Computed values

formula, symmetry, case, functional, electronic density of states near the Fermi level (within about 0.4 eV) [states/eV per atom]
W₃N₈, Cmmm, +1% isotropic strain within the (100) plane, SCAN, 0.764